First-principles data

SnV2 (100) surface (space group I4/mmm, No. 139), t_film = 4.8 Å / HSE06 / near-Fermi-level density of states (DOS, window half-width ≈ 0.2 eV) 0.441 states/eV per atom
Y5Ge3O (space group P63/mcm), Lu substituting for Y (8-fold site), 1 in 20 / mTASK / near-Fermi-level density of states (DOS, window half-width ≈ 0.4 eV) 0.324 states/eV per atom
AlAs4Ga4In3Sb4 (space group Cm, No. 8) / PET-OMAD-S (machine-learned potential) / aggregate compressional wave velocity VP 3.705 km/s / vt (polycrystal) 1.946 km/s / Debye temperature ΘD from the average sound velocity 212.9 K
MgZn2-type Os2Sm / PBEsol / calculated band gap Eg 0.00 eV